Computed values

| formula | symmetry | system | theory | remark | result |
|---|---|---|---|---|---|
| Al₅ScN₆ | P3m1, trigonal | - | PBEsol | - | calculated band-gap energy 2.9 eV |
| NbZrCN | P4/mmm, tetragonal | - | MACE-MPA-0 (machine-learned potential) | - | GH 143.9 GPa; Young's modulus (Voigt–Reuss–Hill average) 370.2 GPa; second-order elastic constant C11 514.0 GPa; second-order elastic constant C12 265.3 GPa; second-order elastic constant C13 144.2 GPa; second-order elastic constant C33 484.5 GPa |
| Mo₂W₂S₅Se₃ | P3m1, trigonal | (0001)-plane biaxial strain: -1.5% | PBE+D3(BJ) | - | strain along the (0001) plane normal 0.530 % |
| Nb3Sb | Pm-3n | - | r2SCAN+rVV10 | doubtful | density of electronic states g(E) within roughly 0.2 eV on either side of the Fermi level 0.417 states/eV per atom |
| Sb₂SSeTe | - | isolated sheet, biaxially strained in plane by +3% | PBE | without LO-TO splitting | highest optical phonon frequency at Γ 214 cm⁻¹ |
| TiC | P63/mmc | - | RPBE | - | second-order elastic constant C33 487.6 GPa; second-order elastic constant C44 141.5 GPa |
| cubic PTO | Pm3̄m, cubic | optimization started from an orthorhombic Pmmm cell | PBE | - | E − E(P4mm) 41.07 meV atom⁻¹ |
| GaInPAs | R3m, rhombohedral | - | PBE0@PBE | - | calculated band-gap energy 1.4 eV |